Computed values

Crystal, Space group, Method, CBM effective mass [m_0]
Cs2CuCrS4, C2/c, r2SCAN+rVV10, 13.00